Relaxed structures from a DFT study of an Al vacancy near the interface of Si3N4 on the polar faces of Al0.25Ga0.75N

They can include metastable forms and reference structures, such as a clean host or a free molecule. Learned potentials proposed many of the starting structures, and made any amorphous part.

A periodic cell (Al39Ga110H42N292Si100, charge +1, net moment 2 μB), relaxed in HSE06:
583
Lattice="11.0371 11.4701 0 -11.9201 11.4701 0 -0.3003 -0.2072 23.7841" pbc="T T T"
H -4.199 10.317 0.016
H 7.311 10.337 0.008
N 0.035 6.632 0.525
N -1.725 12.675 0.47
N 9.757 12.675 0.47
N -0.402 18.104 0.53
N -2.306 4.411 0.673
N -2.747 15.881 0.674
N 0.75 3.524 0.831
N 2.123 8.903 0.843
N -0.924 9.683 0.812
N -7.174 11.077 0.767
N 4.304 11.079 0.77
N -4.929 13.451 0.799
N 6.55 13.458 0.799
N -8.089 14.186 0.827
N 3.389 14.19 0.826
N 0.307 14.996 0.832
N -5.829 16.497 0.757
N 5.647 16.5 0.76
N 1.682 20.373 0.841
N -1.356 21.154 0.824
N -3.176 7.374 0.915
N -6.236 8.044 0.91
N 5.243 8.046 0.916
N 1.19 11.894 0.948
N -3.61 18.841 0.91
N 3.099 5.802 0.952
N -4.013 10.422 1.001
N 7.477 10.429 0.998
N -10.284 11.888 0.956
N 2.658 17.28 0.962
Ga -3.178 13.971 1.236
Ga 8.306 13.972 1.234
Al 0.406 1.681 1.35
Ga 1.781 7.043 1.347
Ga -1.342 7.859 1.325
Al -2.234 10.974 1.308
Al 9.258 10.975 1.314
Al -0.043 13.156 1.349
Ga -1.775 19.33 1.326
Ga 2.576 4.089 1.449
Ga -0.529 4.872 1.386
Ga -3.647 5.575 1.435
Al 4.765 6.261 1.432
Al 0.826 10.197 1.396
Ga -5.385 11.745 1.417
Ga 6.102 11.751 1.407
Ga -8.556 12.364 1.429
Ga 2.916 12.373 1.418
Ga -6.234 14.661 1.389
Ga 5.244 14.668 1.39
Ga 2.134 15.569 1.45
Ga -0.969 16.347 1.387
Ga -4.086 17.044 1.435
Al 4.322 17.742 1.448
Ga 1.346 18.525 1.367
Al 0.399 21.661 1.418
Ga -4.493 8.633 1.539
Ga 7.001 8.638 1.518
Ga -7.578 9.331 1.49
Ga 3.9 9.334 1.485
N -2.685 2.517 3.247
N -2.257 10.941 3.228
N 9.23 10.94 3.234
N -3.131 13.99 3.248
N 0.358 1.758 3.268
N -0.516 4.846 3.301
N 1.728 7.103 3.345
N -1.377 7.843 3.289
N 0.848 10.086 3.304
N -0.089 13.231 3.268
N -0.959 16.32 3.303
N -1.816 19.314 3.288
N 0.421 21.548 3.326
N 2.573 4.053 3.399
N -3.654 5.548 3.361
N -6.652 6.331 3.37
N 4.821 6.322 3.354
N -4.531 8.614 3.448
N 6.956 8.62 3.429
N -7.581 9.323 3.416
N 3.892 9.321 3.442
N -5.396 11.676 3.366
N 6.089 11.676 3.358
N -8.427 12.426 3.377
N 3.044 12.429 3.369
N -6.261 14.792 3.35
N 5.218 14.793 3.353
N 2.13 15.528 3.399
N -4.097 17.022 3.362
N 1.29 18.586 3.366
Ga -1.379 1.246 3.936
Ga -2.278 4.289 3.941
Al 3.038 5.825 3.902
Al 5.224 8.071 3.946
Al 2.117 8.85 3.927
Ga -0.943 9.651 3.919
Ga -10.232 11.918 3.909
Ga 1.237 11.922 3.899
Ga -1.828 12.716 3.934
Ga -4.924 13.483 3.918
Ga 6.56 13.489 3.914
Ga -2.718 15.759 3.944
Al 2.599 17.304 3.91
Ga -1.369 21.118 3.925
Ga 0.801 3.52 3.957
Ga -0.04 6.604 3.981
Ga -3.152 7.343 3.972
Al -6.264 8.08 4.01
Ga -4.03 10.436 3.962
Ga 7.459 10.438 3.956
Ga -7.135 11.143 4.03
Ga 4.342 11.145 3.989
Ga -8.017 14.223 3.981
Ga 3.458 14.232 3.978
Ga 0.358 14.996 3.957
Al -5.832 16.522 3.965
Al 5.646 16.529 3.969
Ga -0.473 18.08 3.986
Ga -3.585 18.814 3.967
Al 1.699 20.326 3.992
N 2.995 5.836 5.842
N 5.404 7.928 5.815
N 1.866 8.772 5.806
N 2.558 17.322 5.841
N -1.377 1.23 5.891
N 0.773 3.542 5.915
N -2.228 4.304 5.894
N -5.371 5.047 5.856
N -0.051 6.542 5.936
N -3.146 7.361 5.909
N -6.286 8.13 5.889
N -9.313 8.854 5.895
N -0.967 9.656 5.875
N -4.064 10.454 5.915
N 7.437 10.46 5.918
N 4.439 11.428 5.906
N -10.224 11.931 5.886
N 1.242 11.94 5.885
N -1.829 12.699 5.889
N -4.931 13.423 5.894
N 6.566 13.453 5.893
N -8.025 14.216 5.925
N 3.448 14.247 5.923
N 0.33 15.019 5.915
N -2.669 15.771 5.897
N -5.808 16.494 5.854
N -0.467 18.028 5.937
N -3.564 18.826 5.908
N -1.378 21.121 5.879
N -7.111 11.129 5.981
Ga -2.699 2.512 6.511
Ga 2.565 4.031 6.52
Al -0.504 4.789 6.521
Ga -3.606 5.56 6.494
Ga -6.705 6.324 6.511
Ga 4.757 6.251 6.539
Al 1.693 7.023 6.513
Ga -1.374 7.873 6.53
Ga -4.506 8.644 6.502
Ga 7.046 8.663 6.529
Al -7.583 9.364 6.52
Ga -10.64 10.147 6.545
Ga -2.288 10.924 6.541
Ga 9.235 10.921 6.544
Al -5.376 11.68 6.528
Ga -3.163 13.971 6.509
Ga -6.25 14.709 6.531
Ga 5.229 14.739 6.529
Ga 2.119 15.544 6.519
Al -0.939 16.275 6.52
Ga -4.043 17.025 6.495
Al 1.284 18.569 6.487
Ga -1.787 19.343 6.532
Ga 0.391 1.734 6.554
Ga 0.778 10.192 6.57
Al 6.191 11.724 6.555
Ga -8.467 12.429 6.561
Ga 2.958 12.493 6.582
Ga -0.074 13.223 6.554
N -0.486 4.787 8.417
N -3.65 5.552 8.43
N 1.728 7.088 8.387
N -4.533 8.625 8.446
N -7.555 9.328 8.411
N -5.384 11.684 8.433
N 6.113 11.692 8.441
N -0.929 16.261 8.416
N -4.093 17.023 8.431
N 1.286 18.567 8.377
N 0.419 1.699 8.525
N -2.715 2.503 8.453
N 2.612 4.006 8.481
N -6.652 6.315 8.471
N 4.826 6.3 8.48
N -1.372 7.911 8.472
N 6.961 8.627 8.455
N -10.631 10.19 8.518
N 0.837 10.197 8.524
N -2.272 10.916 8.492
N 9.215 10.914 8.495
N -8.497 12.469 8.523
N 2.972 12.484 8.529
N -0.027 13.172 8.524
N -3.165 13.972 8.451
N -6.289 14.748 8.488
N 5.19 14.754 8.488
N 2.166 15.483 8.479
N -1.808 19.381 8.473
N 3.933 9.335 8.662
Ga -2.279 4.312 9.032
Ga -0.051 6.595 9.032
Ga -3.168 7.359 9.016
Al 5.274 8.042 9.047
Al -6.256 8.089 9.028
Ga -2.719 15.777 9.029
Ga -0.474 18.071 9.027
Ga -3.587 18.819 9.023
Ga -1.386 1.236 9.112
Ga 0.843 3.511 9.134
Al -5.372 5.036 9.051
Ga 3.019 5.804 9.108
Ga 2.1 8.845 9.13
Ga -9.322 8.857 9.109
Ga -4.057 10.407 9.087
Ga 7.44 10.41 9.105
Ga -7.168 11.131 9.064
Ga 4.326 11.197 9.066
Ga -1.837 12.706 9.11
Ga -4.939 13.463 9.093
Ga 6.549 13.486 9.099
Al -8.022 14.223 9.104
Al 3.455 14.247 9.109
Ga 0.4 14.989 9.132
Al -5.805 16.486 9.058
Ga 2.581 17.29 9.091
Ga -0.937 9.694 9.199
Al -10.201 11.921 9.167
Al 1.266 11.929 9.18
Ga -1.354 21.163 9.195
N -5.35 4.998 10.944
N -3.136 7.378 10.923
N -6.267 8.082 10.915
N 5.219 8.074 10.926
N -5.791 16.465 10.948
N -0.458 18.109 10.949
N -3.575 18.848 10.927
N -2.283 4.311 10.953
N 2.965 5.838 11.046
N -0.019 6.638 10.951
N -4.05 10.408 11.048
N -7.213 11.044 11.003
N 4.269 11.048 11.005
N -8.017 14.233 11.002
N 3.461 14.235 11.004
N -2.725 15.781 10.951
N 2.523 17.311 11.037
N -1.41 1.293 11.053
N 0.82 3.494 11.128
N -9.301 8.804 11.075
N 2.167 8.802 11.088
N 7.434 10.41 11.058
N -10.234 11.919 11.087
N 1.241 11.919 11.093
N -1.854 12.763 11.051
N -4.882 13.447 11.062
N 6.598 13.452 11.063
N 0.378 14.965 11.127
N -0.926 9.753 11.212
N -1.362 21.223 11.212
Ga -0.511 4.86 11.533
Ga -0.952 16.334 11.529
Al 0.355 1.704 11.648
Al -2.689 2.579 11.581
Ga -3.618 5.618 11.585
Ga -6.696 6.27 11.559
Ga 4.783 6.257 11.571
Ga -1.385 7.896 11.608
Ga -4.497 8.592 11.566
Ga 6.993 8.594 11.577
Al -7.552 9.261 11.602
Al 3.925 9.258 11.599
Ga -5.457 11.634 11.595
Ga 6.032 11.642 11.601
Al -3.135 14.048 11.579
Ga -6.251 14.691 11.635
Ga 5.227 14.7 11.636
Ga -4.057 17.085 11.587
Ga -1.818 19.367 11.608
Al 1.664 7.063 11.688
Ga -8.446 12.431 11.706
Ga 3.025 12.441 11.712
Al -0.093 13.179 11.65
Al 1.228 18.541 11.677
Ga 2.604 4.049 11.79
Ga -2.354 11.028 11.762
Ga 9.138 11.027 11.767
Ga 2.16 15.531 11.786
Ga -10.533 10.115 11.87
Ga 0.933 10.117 11.882
H 0.236 1.503 13.225
H -0.207 12.972 13.227
H -8.221 12.587 13.286
H 3.246 12.579 13.288
N -2.535 2.944 13.385
N -5.824 11.495 13.427
N 5.654 11.499 13.428
N -2.977 14.414 13.383
N -0.683 5.196 13.456
N -3.403 5.765 13.497
N -6.469 6.1 13.455
N 5.01 6.098 13.461
N -1.493 7.809 13.497
N -4.504 8.272 13.451
N 6.976 8.272 13.456
N -1.124 16.667 13.454
N -3.844 17.235 13.498
N 0.945 18.626 13.548
N -1.934 19.28 13.497
N 1.385 7.154 13.553
N -7.425 8.685 13.553
N 4.052 8.684 13.55
N 2.949 4.278 13.662
N -6.348 14.606 13.735
N 5.13 14.607 13.735
N 2.507 15.748 13.659
N -9.908 9.831 13.813
N 1.569 9.831 13.816
N -2.899 11.473 13.807
N 8.581 11.473 13.809
H -0.02 4.532 13.882
Si -2.327 4.564 13.933
H -7.219 9.617 13.945
H 4.258 9.616 13.943
H -5.378 14.861 13.949
H 6.1 14.864 13.948
Si -2.767 16.033 13.932
H -0.46 16.002 13.879
Si -3.089 7.407 14.01
Si -5.995 7.611 14.043
Si 5.484 7.61 14.046
Si -3.528 18.875 14.012
Si -0.222 6.837 14.119
Si -0.66 18.308 14.117
Si -7.371 16.117 14.222
Si 4.106 16.123 14.219
H 0.452 2.648 14.31
Si 2.377 8.345 14.317
H 0.011 14.118 14.309
Si 1.937 19.816 14.315
H -2.16 10.982 14.361
H 9.32 10.982 14.366
Si -4.522 11.193 14.49
Si 6.957 11.194 14.492
Si -6.306 12.822 14.461
Si 5.176 12.828 14.466
Si -3.076 13.196 14.569
Si 8.405 13.197 14.571
N 0.555 3.391 15.01
N 0.114 14.86 15.009
Si 2.174 3.907 15.129
Si -10.58 10.606 15.11
Si 0.897 10.606 15.113
Si 1.732 15.377 15.127
N -4.654 12.859 15.152
N 6.827 12.859 15.155
N -10.391 12.277 15.379
N 1.087 12.277 15.38
N -0.805 10.655 15.531
N -1.246 22.125 15.53
N -2.275 4.315 15.599
N -2.716 15.785 15.598
N -3.02 7.854 15.714
N -8.55 14.217 15.709
N 2.929 14.216 15.707
N -3.461 19.324 15.716
N -1.374 1.839 15.767
N -5.795 7.656 15.753
N 5.683 7.658 15.755
N -4.893 10.181 15.788
N 6.585 10.181 15.788
N -7.258 11.948 15.771
N 4.221 11.949 15.771
N -1.817 13.309 15.766
N -0.392 6.788 15.868
N 4.256 16.31 15.949
N -0.833 18.258 15.867
Si -0.86 3.46 16.028
N -8.674 8.049 16.005
N 2.805 8.05 16.005
Si -1.302 14.93 16.027
N -7.221 16.309 15.951
Si -0.093 0.811 16.137
Si -0.536 12.281 16.137
Si -8.894 12.655 16.144
Si 2.584 12.656 16.145
H -2.441 5.104 16.208
H -2.881 16.574 16.207
N 1.942 5.257 16.254
Si -4.449 8.591 16.291
Si 7.031 8.591 16.292
N 1.501 16.726 16.253
Si -1.679 7.583 16.75
Si -7.11 7.934 16.746
Si 4.368 7.934 16.748
N -10.198 10.023 16.746
N 1.28 10.023 16.748
Si -2.118 19.053 16.749
Si -6.211 10.87 16.777
Si 5.267 10.87 16.779
Si -7.389 14.819 16.846
Si 4.089 14.82 16.844
H -5.507 13.532 16.929
H 5.973 13.534 16.932
Si 0.487 5.753 17.008
Si 0.046 17.222 17.007
Si 3.435 5.399 17.058
Si 2.993 16.87 17.057
Si -0.81 21.671 17.149
Si -0.37 10.201 17.15
Si -8.973 9.165 17.445
Si 2.506 9.165 17.447
N -7.24 9.58 17.375
N 4.238 9.581 17.377
N -0.413 4.217 17.469
N -0.854 15.687 17.468
N -6.234 13.835 17.582
N 5.244 13.836 17.582
H -4.671 6.053 17.696
H -5.112 17.525 17.697
N -1.184 8.917 17.788
N -9.331 12.832 17.788
N 2.148 12.832 17.789
N -1.625 20.387 17.787
N -0.145 0.316 17.859
N -2.08 6.433 17.943
N -0.587 11.786 17.86
N -2.521 17.903 17.943
N 4.048 6.709 17.952
N -4.402 8.773 18.005
N 7.076 8.773 18.006
N -5.079 11.595 18.032
N 6.397 11.596 18.033
N 3.607 18.179 17.951
N 3.492 4.012 18.063
N 3.051 15.482 18.061
H -9.89 12.096 18.19
H 1.585 12.098 18.189
N 0.6 6.751 18.439
N 0.159 18.22 18.439
H -3.178 13.618 18.525
H 8.3 13.618 18.529
Si -3.551 5.996 18.651
Si -4.114 10.365 18.73
Si 7.364 10.366 18.73
Si -3.992 17.467 18.65
Si -9.249 14.205 18.797
Si 2.23 14.206 18.797
Si -1.418 3.895 18.907
Si -1.86 15.365 18.906
N -1.829 2.213 18.977
Si -6.018 12.754 19.01
Si 5.459 12.755 19.011
N -2.271 13.683 18.977
N -3.125 4.434 19.2
Si -0.913 6.518 19.227
N -9.372 8.849 19.182
N 2.107 8.85 19.184
N -3.566 15.904 19.199
Si -1.354 17.987 19.227
Si -1.116 0.688 19.273
Si -1.559 12.158 19.274
N -2.505 10.677 19.352
N 8.973 10.677 19.351
Si -1.375 9.301 19.487
Si -1.815 20.772 19.486
Si -4.981 8.129 19.567
Si 6.498 8.129 19.567
Si 4.269 6.284 19.672
Si 3.828 17.755 19.671
N 1.298 3.035 19.825
Si 1.6 7.269 19.785
N -6.942 11.41 19.81
N 4.536 11.41 19.813
N 0.858 14.506 19.825
Si 1.159 18.74 19.785
N -0.548 4.984 19.933
N -0.99 16.453 19.933
N -8.108 13.769 19.98
N 3.371 13.769 19.98
N -6.5 16.381 20.029
N 4.979 16.381 20.028
N 2.56 5.866 20.126
N -3.985 6.865 20.1
N -6.588 7.931 20.119
N 4.891 7.931 20.12
N 2.118 17.336 20.125
N -4.426 18.336 20.1
N -1.585 7.779 20.169
N -4.841 9.757 20.169
N 6.636 9.758 20.169
N -5.525 13.959 20.224
N 5.953 13.959 20.226
N -2.026 19.249 20.169
Si -4.377 4.059 20.293
Si -4.817 15.528 20.291
N -0.029 9.893 20.437
Si -9.762 10.067 20.421
Si 1.715 10.067 20.422
N -9.784 11.793 20.357
N 1.695 11.793 20.359
N -0.47 21.364 20.436
Si 1.125 4.663 20.466
Si 0.684 16.134 20.466
Si -6.697 9.744 20.65
Si -7.028 14.841 20.61
Si 4.451 14.843 20.61
Si 4.781 9.744 20.65
Si -8.151 12.205 20.652
Si 3.327 12.207 20.653
Si 1.127 1.603 20.903
Si 0.684 13.074 20.903
N -0.491 0.938 20.996
H -0.387 10.706 20.952
N -0.933 12.409 20.996
H -0.827 22.176 20.952
Si -2.792 7.377 21.317
H 0.146 8.225 21.347
Si -3.231 18.848 21.317
H -0.294 19.696 21.346
N 0.693 7.366 21.398
N 0.252 18.837 21.397
N -8.34 9.892 21.516
N 3.137 9.891 21.519
Si -4.218 10.093 21.766
Si 7.261 10.093 21.764
N -4.135 4.326 22.032
N -3.547 11.748 22.018
N 7.931 11.748 22.016
N -4.574 15.796 22.03
N 0.771 4.831 22.18
N -1.939 6.031 22.209
N -3.281 8.744 22.177
N 8.196 8.744 22.176
N 0.331 16.302 22.181
N -2.378 17.503 22.211
N -5.949 10.151 22.253
N 5.529 10.15 22.255
H -4.354 12.298 22.33
H 7.123 12.303 22.312
N -7.855 12.412 22.33
N 3.622 12.413 22.332
N -7.414 15.116 22.266
N 4.064 15.118 22.266
Si -1.668 1.256 22.37
N 1.665 2.299 22.393
N -1.374 3.036 22.38
H -6.018 6.145 22.392
H 5.461 6.143 22.394
Si -2.111 12.727 22.37
N 1.223 13.77 22.393
N -1.814 14.507 22.38
Si -0.175 6.239 22.483
Si -0.611 17.712 22.487
Si -2.525 4.407 22.683
Si -2.964 15.878 22.683
Si -7.429 10.83 22.8
Si 4.05 10.83 22.799
Si -6.157 16.221 22.784
Si 5.318 16.224 22.787
Si 0.365 3.35 22.89
Si -8.501 13.884 22.889
Si 2.977 13.888 22.888
Si -0.076 14.823 22.891
H 1.901 8.688 23.607
H -1.29 9.452 23.575
H 1.451 20.155 23.605
H -1.703 20.931 23.585
H -3.53 7.333 23.69
H -6.506 7.889 23.675
H 4.965 7.897 23.68
H -3.957 18.79 23.684
